Calculated properties

Q: What does DD-PBE0 on HSE06 geometries give for a Mn-for-Ti substitution (Mn_Ti) in rutile titania (space group P4₂/mnm) (charge +1, spin 2, about C1 symmetry, nucleus: Ti with 6 O at 1.81 to 2.19 Å, 3.82 Å from the atom with the most spin, mean of 2 alike) (remark: not checked against measurements; a lower, rearranged state exists; the sign means little, as η is near 1)?
A: The e²qQ/h of ⁴⁷Ti is 21.9 MHz.

Q: What does DFT-HSE06 give for the Ti–Si complex (Ti_Hf–Si_Hf) in baddeleyite-type hafnium dioxide (charge +1, spin 1/2, about C1 symmetry, nucleus: Ti with 6 O at 1.81 to 2.28 Å, part of the defect, 3.16 Å from the atom with the most spin) (remark: not checked against measurements; a lower, rearranged state exists)?
A: The e²qQ/h of ⁴⁷Ti is 32.9 MHz and the EFG asymmetry parameter η is 0.31.

Task: estimate the r2SCAN on HSE06 geometries result for a Mn-for-Ti substitution (Mn_Ti) in antiferrodistortive strontium titanium oxide (charge -1, spin 2, about C1 symmetry, nucleus: Ti with 6 O at 1.80 to 2.05 Å, 3.89 Å from the atom with the most spin) (remark: not checked against measurements; some of the distortion may be the host's own).
Answer: e²qQ/h of ⁴⁷Ti -20.8 MHz

Q: What does DFT-HSE06 give for Ti on Mg's site next to a vacancy of Mg in MgO (space group Fm-3m) (charge +1, spin 1/2, about Cs symmetry, nucleus: Ti with 6 O at 1.87 to 2.11 Å, part of the defect, 4.57 Å from the atom with the most spin) (remark: not checked against measurements; HSE06, which gave the structure, may spread the hole too far)?
A: The e²qQ/h of ⁴⁷Ti is -15.5 MHz and the EFG asymmetry parameter η is 0.21.

Task: estimate the r2SCAN on HSE06 geometries result for the Ti–C complex (Ti_Hf–C_O) in hafnium zirconate (space group Pc) (polar orthorhombic phase, Hf and Zr in alternate (001) planes, charge -1, spin 1/2, on the O site with 2 Hf and 1 Zr at a mean 2.11 Å, about C1 symmetry, nucleus: Ti with 1 C at 1.90 Å and 6 O at 2.06 to 2.42 Å, part of the defect, 1.9 Å from the atom with the most spin) (remark: not checked against measurements; this charge is never the stable one).
Answer: e²qQ/h of ⁴⁷Ti -47.7 MHz

Task: estimate the PBEsol on HSE06 geometries result for the Ti–Be complex (Ti_Si–Be_Si) in 4H-carborundum (4H polytype, charge 0, spin 1, on the hexagonal site of Si and the quasi-cubic site of Si, about Cs symmetry, nucleus: Ti with 4 C at 1.99 to 2.06 Å, part of the defect, 4.33 Å from the atom with the most spin) (remark: not checked against measurements).
Answer: e²qQ/h of ⁴⁷Ti 16.7 MHz